Compound, Functional, Result
LaRu2(100) (Fd-3m) on a barium telluride (100) (Fm-3m) substrate, r2SCAN+rVV10, shortest film–substrate distance 2.68 angstrom; interface dipole potential 0.95 eV
V3S(100) (I-42m) on a gallium nitride (110) (F-43m) substrate, r2SCAN+rVV10, shortest film–substrate distance 2.03 angstrom; interface dipole potential -0.48 eV
yttrium platinum antimonide (110) (F-43m) on a carbon(111) (Fd-3m) substrate, r2SCAN+rVV10, shortest film–substrate distance 2.16 angstrom
P4/mmm MnPt(001) on Fd-3m C(100), r2SCAN+rVV10, shortest film–substrate distance 1.95 angstrom